DFT results

1. ZrScN₂ in P4/mmm: PBE (remark: doubtful) ΔE_mix vs. Fm3̄m ZrN and Fm3̄m ScN -51.54 meV/atom